formula, symmetry, case, functional, result
Ni2Pd3CoFe2, #47, -, AM05, electronic DOS in a window of about ±0.2 eV centered on the Fermi energy 0.591 states/eV per atom; degree of spin polarisation around E_F -53.16 %; max. atomic spin moment m_s 2.970 Bohr magnetons
MnCdTe2, #8, [010] axis strained uniaxially by -1.5%, PBEsol, conduction-band effective mass 1.31 m₀